Calculated properties

1. substitutional As on Ge site 3 of plane 5, with 3 Ge and 1 Si nearest neighbors, in sample 9 of an amorphous Ti₀.₅₀(Si,Ge)0.50 contact to Si₀.₅Ge₀.₅: PET-MAD (a learned potential, unrelaxed) bulk-to-site segregation energy 0.0589 eV
2. boron impurity occupying silicon site 2 in plane 2, surrounded by 4 Si, at an amorphous Ti₀.₅₀Si₀.₅₀ contact on silicon (sample 10): HSE06 + SOC (our DFT code) bulk-to-site segregation energy -0.72 eV, change in electron barrier height (ΔΦB,n) 0.414 eV
3. S impurity with 2 titanium and 4 silicon neighbours in a cavity of the amorphous Ti₀.₅₀Si₀.₅₀ overlayer contacting the Si substrate (site 1 of wide sample 3): PET-MAD (a learned potential, unrelaxed) bulk-to-site segregation energy 0.277 eV
4. Si/amorphous Ti₀.₅₀Si₀.₅₀ interface (sample 14) with Se in place of Si at site 2 of layer 1 (neighboring atoms: 4 Ti and 3 Si): HSE06 (our DFT code, unrelaxed) bulk-to-site segregation energy -1.74 eV, change in electron barrier height (ΔΦB,n) 0.00843 eV
5. P for Ge in plane 1 (site 4, with 2 Ti and 4 Ge as neighbours) at a contact of amorphous Ti0.50(Si,Ge)0.50 on Si0.5Ge0.5, sample 3: r²SCAN (VASP, relaxed) bulk-to-site segregation energy -1.02 eV, change in electron barrier height (ΔΦB,n) -0.0042 eV, volume change on adding the dopant 0.0283 Å³
6. S for Ge in plane 1 (site 2, with 1 Ti, 3 Ge and 1 Si as neighbours) at a contact of amorphous Ti0.50(Si,Ge)0.50 on Si0.5Ge0.5, sample 3: PET-MAD (a learned potential, unrelaxed) bulk-to-site segregation energy -1.40 eV
7. Se for Si in plane 3 (site 3, with 1 Ge and 3 Si as neighbours) at a contact of amorphous Ti0.50(Si,Ge)0.50 on Si0.5Ge0.5, wide sample 3: HSE06 + SOC bulk-to-site segregation energy -1.44 eV, change in electron barrier height (ΔΦB,n) -0.303 eV
8. Si/amorphous Ti₀.₅₀Si₀.₅₀ interface (sample 6) with Ga in place of Si at site 3 of layer 1 (neighboring atoms: 4 Ti and 2 Si): HSE06 + SOC bulk-to-site segregation energy -1.17 eV, change in electron barrier height (ΔΦB,n) 0.0636 eV
9. Sb for Si in plane 5 (site 1, with 1 Ge and 3 Si as neighbours) at a contact of amorphous Ti0.50(Si,Ge)0.50 on Si0.5Ge0.5, wide sample 2: HSE06 + SOC bulk-to-site segregation energy -0.694 eV, change in electron barrier height (ΔΦB,n) -0.510 eV
10. Si/amorphous Ti₀.₃₃Si₀.₆₇ interface (sample 3) with Sb in place of Si at site 3 of layer 1 (neighboring atoms: 1 Ti and 4 Si): PET-MAD (a learned potential, unrelaxed) bulk-to-site segregation energy 0.00341 eV
11. Sb for Ge in plane 1 (site 3, with 2 Ti and 3 Ge as neighbours) at a contact of amorphous Ti0.50Ge0.50 on Ge, sample 1: r²SCAN (VASP, relaxed) bulk-to-site segregation energy -0.777 eV, change in electron barrier height (ΔΦB,n) -0.153 eV, volume change on adding the dopant 7.36 Å³
12. Si₀.₅Ge₀.₅/amorphous Ti₀.₃₃(Si,Ge)0.67 interface (sample 4) with Ga in place of Si at site 1 of layer 3 (neighboring atoms: 3 Ge and 1 Si): r²SCAN (our DFT code, unrelaxed) bulk-to-site segregation energy -0.396 eV, change in electron barrier height (ΔΦB,n) 0.492 eV